Computed values

O vacancy with 2 of its neighboring O swapped for 2 N, near the a-HfO2/a-In2O3 interface, in the amorphous In2O3, 0.6 Å away from interface 1
functional: HISS
remark: one site in one model; one charge is only metastable; the glass itself may hold the carrier; a nearby site is lower; a lower state of another sort isn't counted; includes a wider rearrangement of the stack; an unsure charge correction; the same calculation in HSE06 missed its lab check
defect level (+5/+4) above EV of a-In2O3: 3.64 eV